DFT results

Crystal; Space group; System; Functional; Remark; Surface energy [J/m²]
NdPd2Ge; Pnma; (100) surface; r2SCAN; -; 1.28
MnBe2Si; R3m; (11-26) surface; PBEsol; -; 2.02
Y2BC; C2/m; (20-1) surface; vdW-DF3-opt2; -; 0.84
ZrPd; Cmcm; (110) surface; r2SCAN; -; 1.82
VMo2O6; P42/mnm; (101) surface; r²SCAN+U+rVV10; -; 1.50
Fe2IrGa; F-43m; (111) surface; r²SCAN+rVV10; -; 2.27
W13Mo3; Amm2; (001) surface; r2SCAN; -; 3.43
Cu4TiTe4; I-42m; (101) surface; r2SCAN; may be polar; 0.52
Ba5Ga6O14; Cmc21; (101) surface; r2SCAN; -; 0.84
Tb2MgGa2; P4/mbm; (001) surface; r2SCAN; -; 1.40
LaNi; Cmcm; (010) surface, no spin; r²SCAN+rVV10; -; 0.78
Rb2NaMoCl6; Fm-3m; (110) surface; r²SCAN+U+rVV10; -; 0.33
NiCuBi2; P-3m1; (10-13) surface, no spin; r2SCAN; -; 0.70
Cu3Cd2O5; Cmmm; (001) surface; r2SCAN; -; 0.70
Li3CuF6; R-3; (11-20) surface; r²SCAN+U+rVV10; -; 0.54
Sr2Pt7ZnP3; I-4m2; (118) surface; r2SCAN; -; 1.13
Sm2Ru5Ga9; I4/mmm; (110) surface; r2SCAN; -; 1.58
CuHg2InS4; I-4; (101) surface; r²SCAN+rVV10; -; 0.57
AgPtSbS2; Cmc21; (130) surface; r2SCAN; -; 0.61
ScMo2O6; P42/mnm; (110) surface; r2SCAN; -; 0.85
PtCd2In; P63/mmc; (20-23) surface; RPBE; perhaps lowered by a distortion; 0.56
Au6Hg5; P63/mcm; (21-30) surface; r2SCAN; -; 0.64
Ag2CuPS4; Pmn21; (110) surface; r2SCAN; -; 0.19
Ta4GaSi; P4/mcc; (332) surface; r2SCAN; -; 2.70
NiPdSb6; C2/m; (10-1) surface, no spin; r²SCAN+rVV10; -; 0.67
OsTe2; Pnnm; (120) surface; r2SCAN; may be polar; 1.24
Nb2Mn3Al; P63/mmc; (21-30) surface; r2SCAN; -; 2.32
LaCuGa3; I4mm; (101) surface; r2SCAN; -; 1.31
YCu5Al7; Imm2; (101) surface; r2SCAN; -; 1.47
MgTa2N4; Cmcm; (131) surface; r2SCAN; -; 1.67
BaGa2SiSe6; P1; (010) surface; r²SCAN+rVV10; -; 0.47
SrNb2O6; Pnma; (010) surface; r2SCAN; -; 0.87